Calculated properties

| compound | space group | system | method | remark | result |
|---|---|---|---|---|---|
| sphalerite ZnSe | - | indium-for-zinc substitution (InZn), charge +1, no free-carrier scattering, 1e20 defects/cm³ | r2SCAN + T-matrix and Boltzmann transport | this method missed its lab check on dopants that give free carriers | average phonon-defect relaxation rate 1/τ at 0.5 THz, mass mismatch only 0.011 ns⁻¹; average phonon-defect relaxation rate 1/τ at 1 THz, mass mismatch only 0.31 ns⁻¹; average phonon-defect relaxation rate 1/τ at 1.5 THz, mass mismatch only 5.8 ns⁻¹; average phonon-defect relaxation rate 1/τ at 2 THz, mass mismatch only 18 ns⁻¹; average phonon-defect relaxation rate 1/τ at 3 THz, mass mismatch only 10 ns⁻¹ |
| wurtzite AlN with Zn on 25% of the cation sites and Sn on 25% of the cation sites | - | stress-free, one quasi-random Al24Zn12Sn12N48 cell, lowest unconstrained path found for polarization reversal in 48 formula units | LDA | not checked against measurements | ferroelectric switching barrier 91.9 meV per formula unit |
| bare θ-TaN(0001), ending in Ta | - | Ru atom (bonded to 3 Ta of the surface) of reacted RuO4 (split into Ru (on Ta) and 4 × O (on Ta)), coverage 1.12 per nm² | r2SCAN ΔSCF on r2SCAN+rVV10 geometries | not checked against measurements; the surface is metastable, as it has a lower form; other products may be lower; less sure for a transition metal in a compound | XPS chemical shift of Ru 3d5/2 vs. Ru bonded to 4 O in RuO4(g) (adsorbate-free surface work function added) -11.31 eV; Ru 3d5/2 binding-energy shift excluding final-state relaxation, with the pre-adsorption surface work function added (reference: Ru bonded to 4 O in gas-phase RuO4) -7.14 eV; final-state (FS) term of the Ru 3d5/2 CLS (ref. Ru bound to 4 O in RuO4 gas, adsorbate-free surface WF added) -4.17 eV |
| hydroxyl-covered β-Ga2O3(010) slab with 5.8 terminal and 5.8 bridging OH per nm² of surface | - | O atom (in CH3O3S; bonded to S, and to Ga of the surface) of the adsorbed product of the step OH* + MeSO3H → O3SMe* + H2O, coverage 0.73 per nm² | r2SCAN+rVV10 | the product may have lower forms | internuclear distance of the oxygen-sulfur bond 1.51 Å; length of the O-Ga bond to the substrate 1.93 Å; Δz above the uppermost heavy atom of the adsorbate-free surface -0.2 Å |
| α-cristobalite SiO2(101) with 4.9 Si-H per nm² | - | one impact of a neutral 25 eV Ar atom, incident along the normal, on a line that passes 0.66 Å from H 0.8 Å above the top and 1.16 Å from Si 0.5 Å below the top, slab at 0 K | r2SCAN | not checked against measurements; an atom too slow to escape was removed all the same; one trajectory, not a mean | energy of the relaxed post-impact slab and all outgoing species at rest, relative to the initial slab plus the isolated projectile 4.39 eV |
| clean (110) surface of GaAs strained in-plane by −3.0% | - | reaction AsH3(g) → AsH2* + H* (dissociative adsorption; AsH2 goes to the Ga atom and H to the As atom) at two bonded surface atoms (bare Ga and bare As), 1.27 nm² cell | transition-state theory on rev-vdW-DF2//r2SCAN+rVV10 | r2SCAN+rVV10 missed its lab check on barriers | log₁₀ of the rate of crossing the barrier from the gas, per free site, in s⁻¹, at p = 1 Torr and T = 400 °C -1.9; log₁₀ of the rate of crossing the barrier from the gas, per free site, in s⁻¹, at p = 1 Torr and T = 550 °C -1.0; log₁₀ of the rate of crossing the barrier from the gas, per free site, in s⁻¹, at p = 1 Torr and T = 700 °C -0.4; log₁₀ of the first-order rate constant for reaction from the adsorbed state, in s⁻¹, at 400 °C 5.3; log₁₀ of the first-order rate constant for reaction from the adsorbed state, in s⁻¹, at 550 °C 6.6; log₁₀ of the first-order rate constant for reaction from the adsorbed state, in s⁻¹, at 700 °C 7.6 |
| In at the Σ13 (510) symmetric tilt grain boundary about [001] in fcc Cu | - | substituting for Cu 2.2 Å from the boundary plane, one solute atom per 0.98 nm² | r2SCAN | this method missed its lab check | segregation energy from substitutional solution in bulk copper (negative when the solute is bound) -0.38 eV |
| near-interface V_O–H complex for Hf0.5Zr0.5O2/SiO2 on Si(001) | - | 0.1 Å into the amorphous Hf0.5Zr0.5O2 from interface 2, the first interface of SiO2 with Hf0.5Zr0.5O2 | HISS | one site in one model; the passivant doesn't stay bonded at the defect; includes a wider rearrangement of the stack; its depth differs with its charge; the same calculation in HSE06 missed its lab check | (+3/+1) charge transition level above the Si VBM 0.88 eV |
| HfO2 | Pca2_1, No. 29 | complex of a zirconium-for-hafnium substitution and an yttrium-for-hafnium substitution (ZrHf–YHf), charge 0, spin 1/2, about C1 symmetry, nucleus: Hf with 7 O at 2.08 to 2.21 Å, 2.13 Å from the atom with the most spin | PBEsol on HSE06 geometries | the electron may be partly the host's own | atomic spin population (Voronoi partitioning) -0.007 electrons |
| ScF3(100) at its fivefold site | - | ligand transfer F* + Al(C2H5)3 → C2H5* + AlF(C2H5)2, which hands C2H5 to a top Sc atom (originally bonded to 5 F), 1.62 nm² cell | ωB97M-V//r2SCAN+rVV10 | not checked against measurements | reactant adsorption energy before reaction (negative means binding) -2.13 eV; reaction energy from the separated reactants to the adsorbed products, before desorption -1.06 eV; energy of reaction from isolated reactants to desorbed products, with the surface in its most stable structure found 0.71 eV |
| fluorinated bixbyite In2O3(111) surface with 3.4 bridging F/nm² | - | etch step *InF + HF(g) → *InF-F + H (on 1 O) (HF splitting its H-F bond), at a site with one In that starts bonded to O at 2.15, O at 2.16, O at 2.20, O at 2.25, O at 2.27 and F at 2.28 Å, 1.78 nm² cell | r2SCAN+rVV10 | not checked against measurements | E_ads of the reactant (negative if bound) -1.14 eV; reaction energy ΔEr (product relative to isolated reactants) -1.19 eV |
| adsorbate-free Mo(110) | - | C atom (in C10H9Ni; bonded to H and 2 C, and to Mo of the surface; one of 3 alike) of reacted NiCp2 (split into C10H9Ni (on Mo) and H (on Mo)), coverage 0.89 per nm² | r2SCAN ΔSCF on r2SCAN+rVV10 geometries | not checked against measurements; other products may be lower | XPS chemical shift of C 1s vs. C bonded to 4 H in CH4(g) (adsorbate-free surface work function added) -2.37 eV; C 1s binding-energy shift excluding final-state relaxation, with the pre-adsorption surface work function added (reference: C bonded to 4 H in gas-phase CH4) 2.03 eV; final-state (FS) term of the C 1s CLS (ref. C bound to 4 H in CH4 gas, adsorbate-free surface WF added) -4.40 eV |